First-principles data

Formula & Symmetry & Theory & Result \\
\hline
IrV7 & I4/mmm & r2SCAN & average Bader charge of V 0.33 e; average Bader charge of Ir -2.29 e \\
Ga4Mg7La3 & C2/m & r2SCAN & average Bader charge of La 1.24 e; average Bader charge of Mg 1.07 e; average Bader charge of Ga -2.80 e \\